First-principles data

## cubic Al1 Au2 Hf1 (No. 225)
PBEsol results
formation energy: -0.54 eV per atom

## cubic Bi1 F6 K3 (No. 225)
r2SCAN results
formation energy: -2.75 eV per atom

## rhombohedral Be1 Na4 P2 (No. 166)
r2SCAN+rVV10 results
formation energy: -0.50 eV per atom

## cubic B1 Ge1 Li1 (No. 216)
r2SCAN results
formation energy: -0.08 eV per atom

## cubic Cl6 Cs2 K1 Y1 (No. 225)
r2SCAN+rVV10 results
formation energy: -2.54 eV per atom

## rhombohedral C2 Na2 O6 Zn1 (No. 148)
r2SCAN results
formation energy: -1.74 eV per atom

## KCaAs (P4/nmm)
r2SCAN results
formation energy: -1.04 eV per atom

## A15 Mo3Os (Pm-3n)
r2SCAN results
formation energy: 0.01 eV per atom

## Heusler Ru2NbAl
r2SCAN results
formation energy: -0.75 eV per atom

## cubic barium aluminum niobate (No. 225)
r2SCAN results
formation energy: -3.24 eV per atom

## trigonal lithium hexafluorosilicate (No. 150)
r2SCAN+rVV10 results
formation energy: -3.42 eV per atom
measured: formation enthalpy = -704.4 kcal/mol (298 K)

## rhombohedral Bi1 Ca2 Cl1 (No. 166)
r2SCANh results
formation energy: -1.61 eV per atom

## rhombohedral O2 Rb1 Tl1 (No. 166)
HSE06 results
formation energy: -0.90 eV per atom

## orthorhombic Bi2 Fe1 (No. 58)
r2SCAN results
formation energy: 0.31 eV per atom

## orthorhombic Cu2 Rb1 Ta1 Te4 (No. 40)
r2SCAN+rVV10 results
formation energy: -0.53 eV per atom

## monoclinic Na1 Sb1 Se2 (No. 15)
r2SCAN+rVV10 results
formation energy: -0.75 eV per atom

## cubic cesium hexafluoroaluminate (No. 225)
PBE0 results
formation energy: -3.27 eV per atom